DFT results

Compound	Space group	Case	Theory	Remark	Electron work function [eV]
GaIn3N3As	P3m1	(11-20) facet, slab thickness = 8.9 Å	r2SCAN+rVV10	doubtful	4.35
Al4CuRh	I422	(100) facet, slab thickness = 12.1 Å	r2SCAN	-	4.32
MoWTe4	-	Cl(Te) defect (site 2 of 4) in a sheet, substitution level 1/24	PBE	-	4.40
Mn3Ge	P63/mmc	(0001) facet, slab thickness = 4.2 Å	PBE	-	4.59
Co2Pd	Immm	(001) surface, 11.9 Å film	PBEsol	-	4.36
NiCoSi2	P21	(001) facet, slab thickness = 4.4 Å	r2SCAN	-	4.78
FeSi-type ruthenium monosilicide	P213	(001) facet, slab thickness = 16.6 Å	HSE06	-	4.75
WSTe	-	Sb(Te) defect in a sheet, x_Sb = 14.3%	PBE+D3(BJ)	doubtful	5.54